DFT results

cubic K₂InBO₄ in F4̄3m, #216 | r2SCAN | density: 3.503 g/cm³ | average nearest-neighbor distance ⟨d_NN⟩: 1.996 Å | length of lattice vector a: 7.978 Å | mean distance between the indium site and the 4 closest atoms: 1.984 Å
Ti4S2Se3Te3 in P3m1 | PBE+D3(BJ) | density: 5.424 g/cm³ | average nearest-neighbor distance ⟨d_NN⟩: 2.562 Å | length of lattice vector a: 3.483 Å | c lattice constant: 25.50 Å | mean distance between the titanium site and the 6 closest atoms: 2.610 Å
ScAl2B5P8 in Cm | r2SCAN | density: 2.782 g/cm³ | average nearest-neighbor distance ⟨d_NN⟩: 2.076 Å | length of lattice vector a: 11.85 Å | b-axis length: 6.975 Å | c lattice constant: 6.239 Å | lattice parameter β (conventional cell): 111.9 degrees
LaLuF6 in P2/m | PBEsol | density: 5.693 g/cm³ | length of lattice vector a: 4.465 Å | lattice parameter β (conventional cell): 90.29 degrees | mean distance between the lanthanum site and the 8 closest atoms: 2.384 Å